DFT results

SevenNet-l3i5 (machine-learned potential) gives LiSr2LaTi4O12 in No. 139 an atomic volume of 12.0 Å3/atom.

r2SCAN gives Ti3IrSi4 in Pm (-2.25% uniaxial strain along [100]) an atomic volume of 14.2 Å3/atom.